Computed values

Task: estimate the PBEsol result for the Ce3Rh2(0001) surface (space group R-3) (10.6 Å film).
Answer: average nearest-neighbour interatomic distance 2.647 angstrom, film thickness measured between the outermost atomic centers 9.454 angstrom and shortest nearest-neighbor distance 2.521 angstrom

Task: estimate the r²SCAN+rVV10 result for the (100) surface of Ni2Si (space group P4/nmm) (11.9 Å film).
Answer: workfunction 4.83 eV
As measured, Ni2Si (Pnma) has a work function of 4.9 eV.

Task: estimate the HSE06 result for P_S (next to 1 Ca and 5 Sr) in ordered Sr0.75Ca0.25S (space group Cmmm) (1 in 16).
Answer: calculated largest energy gap near the Fermi level 1.514 eV, calculated highest occupied to lowest unoccupied eigenvalue gap 1.230 eV and net spin magnetization integrated over the cell 1 μB

Q: What does r²SCAN+rVV10 give for rhombohedral nickel carbide?
A: The electronic DOS in a window of about ±0.4 eV centered on the Fermi energy is 0.583 states/eV per atom.